Calculated properties

bare wurtzite ZnO(10-10), surface O atom (bonded to 2 Zn, and to Hf of the adsorbate; 0.3 Å above the adsorbate-free surface's top heavy atom) beside the adsorbed product of the step Hf(NMe2)4 → Hf(NMe2)3* + NMe2*, coverage 0.75 per nm²
functional: HSE06 ΔSCF on r2SCAN+rVV10 geometries
remark: its lab check passed, but had no case like this; the product may have lower forms
O 1s XPS binding energy referred to the vacuum level of the surface before adsorption and calibrated to a single measured peak: 535.59 eV
O 1s core-level shift with respect to the substrate line: 0.21 eV

clean (0001)-oriented α-Al2O3 surface, surface O atom (bonded to 5 Al; 2.2 Å below the adsorbate-free surface's top heavy atom; one of 2 alike) beside reacted HCOOH (split into CHO2 (on Al) and H (on O)), adsorption density 0.73 nm⁻²
functional: HSE06 ΔSCF on r2SCAN+rVV10 geometries
remark: other products may be lower
O 1s XPS binding energy referred to the vacuum level of the surface before adsorption and calibrated to a single measured peak: 535.58 eV
O 1s core-level shift with respect to the substrate line: 0.35 eV

α-cristobalite SiO2 (101) with silanol number α_OH = 4.9 nm⁻² (single silanols), surface O atom (bonded to H and Si, and to Zr of the adsorbate; level with the adsorbate-free surface's top heavy atom) beside the adsorbed product of the step Zr-O-H* + HfCl4 → Zr-O-HfCl3* + HCl (earlier: ZrCl4 binds at O-H and loses Cl as HCl, then H2O replaces the grafted group's Cl with OH, releasing HCl (three times)), adsorption density 0.61 nm⁻²
functional: PBEsol ΔSCF on r2SCAN+rVV10 geometries
remark: its lab check passed, but had no case like this; the product may have lower forms
O 1s XPS binding energy referred to the vacuum level of the surface before adsorption and calibrated to a single measured peak: 539.64 eV
O 1s core-level shift with respect to the substrate line: 1.70 eV

bare monoclinic HfO2(001), surface O atom (bonded to 3 Hf; 1.7 Å below the surface's top heavy atom; one of 4 alike)
functional: r2SCAN ΔSCF on r2SCAN+rVV10 geometries
remark: its lab check passed, but had no case like this; the surface is metastable, as it has a lower form
vacuum-referenced O 1s core-level binding energy calibrated against one experimental peak: 536.33 eV
O 1s core-level shift with respect to the substrate line: 0.28 eV
O 1s XPS shift due to initial-state effects, measured from the substrate's own peak: 0.07 eV
final-state (screening) contribution to the O 1s binding energy shift from the substrate line: 0.21 eV

AlN(0001), with OH on three in four of the top Al atoms and H2O on the rest, surface O atom (bonded to H and Al, and to Hf of the adsorbate; donating an H bond to Cl; 0.1 Å below the adsorbate-free surface's top heavy atom; one of 3 alike) beside intact adsorbed HfCl4, coverage 1.00 per nm²
functional: HSE06 ΔSCF on r2SCAN+rVV10 geometries
remark: its lab check passed, but had no case like this; the slab has an unscreened polarization field; the surface is metastable, as it has a lower form; the slab's own field lowers the top's lines by roughly 0.55 eV against the substrate's; at best metastable, as a reacted form is lower; a bond of the surface opens
O 1s XPS binding energy referred to the vacuum level of the surface before adsorption and calibrated to a single measured peak: 536.55 eV

a-InGaZnO4 (6.9 OH/nm²), surface O atom (bonded to H and Ga, and to Ga of the adsorbate; 0.3 Å below the adsorbate-free surface's top heavy atom) beside the adsorbed product of the step O-H* + O-GaMe2* → (O)2GaMe* + CH4 (earlier: GaMe3 binds at O-H and loses Me as CH4), adsorption density 0.86 nm⁻²
functional: PBEsol ΔSCF on r2SCAN+rVV10 geometries
remark: its lab check passed, but had no case like this; one small patch, and a learned potential made the glass; the surface is metastable, as it has a lower form; the product may have lower forms
O 1s XPS binding energy referred to the vacuum level of the surface before adsorption and calibrated to a single measured peak: 537.62 eV
O 1s core-level shift with respect to the substrate line: 2.98 eV

clean Ru(0001) surface, O atom (in CH2O; bonded to C, and to 2 Ru of the surface) of the adsorbed product of the step OMe* → H2C=O* + H* (earlier: OMe is adsorbed alone), adsorption density 0.99 nm⁻²
functional: PBEsol ΔSCF on r2SCAN+rVV10 geometries
remark: the product may have lower forms
binding energy E_b of the oxygen 1s level with respect to the Fermi energy after calibration to one experimental line: 530.88 eV

clean W(110) surface, O atom (in C6H5CoO; bonded to C, and to 2 W of the surface) of reacted CoCp(CO)2 (split into C6H5CoO (on W) and CO (on W)), adsorption density 0.88 nm⁻²
functional: RPBE ΔSCF on r2SCAN+rVV10 geometries
remark: its lab check passed, but had no case like this; other products may be lower
binding energy E_b of the oxygen 1s level with respect to the Fermi energy after calibration to one experimental line: 531.27 eV

gaseous tris(acetylacetonato)indium (In(acac)3), O atom (bonded to C and In; one of 6 alike), isolated gas-phase molecule
functional: RPBE ΔSCF on r2SCAN+rVV10 geometries
remark: its lab check passed, but lacked some of these elements
vacuum-referenced O 1s core-level binding energy calibrated against one experimental peak: 536.65 eV
XPS chemical shift of O 1s vs. O bonded to 2 H in H2O(g): -3.25 eV

(2×2) phase of fcc-site O on Ir(111) at 1/4 ML coverage, surface O atom (bonded to Ir, and to C and Al of the adsorbate; 0.9 Å above the adsorbate-free surface's top heavy atom) beside reacted AlEt3 (split into C4H10Al (on Ir and O) and C2H5 (on O)), adsorption density 0.98 nm⁻²
functional: PBEsol ΔSCF on r2SCAN+rVV10 geometries
remark: its lab check passed, but had no case like this; other products may be lower
binding energy E_b of the oxygen 1s level with respect to the Fermi energy after calibration to one experimental line: 531.23 eV